r2SCAN+U gives Cs3CoO3(O2) (Ima2) a density of 3.75 g/cm³ and an energy above competing phases of 27 meV/atom.